Simulation summary

At the r2SCAN+rVV10 level, GaCl3 adsorbed on a-HfO2 (6.7 OH/nm²) (1.19 nm² cell) (remark: includes a surface proton's move; one patch of a glass that a learned potential made) shows an adsorption-induced dipole moment per cell, positive if its positive end points away from the surface of -0.43 e Å, a ΔZPE for adsorption of 0.03 eV and a harmonic-limit adsorption entropy at 250 °C, 1 bar of -178 J/(mol K).